According to r2SCAN on HSE06 geometries, a Ni dopant on a Hf site in baddeleyite-type HfO₂ (q = -1, S = 1/2, approximately C1 symmetry) (remark: the ground state is unsure) has a net spin magnetization summed over all Hf sites of 0.02 electrons, a net spin magnetization summed over all Ni sites of 0.95 electrons and a net spin magnetization summed over all O sites of 0.03 electrons.